Calculated properties

rev-vdW-DF2 run on Ta(HBr)N adsorbed on the nitrogen-terminated (10-11) face of epsilon-phase TaN finished: minimum bond length from adsorbed-species tantalum to surface nitrogen = 2.17 Å, minimum Ta(ads)-Ta(surf) bond distance = 2.67 Å, minimum bond length from adsorbed-species nitrogen to surface tantalum = 2.07 Å, internal Ta-Br bond length of the adsorbate = 2.81 Å, internal Br-H bond length of the adsorbate = 1.46 Å, internal Ta-N bond length of the adsorbate = 1.89 Å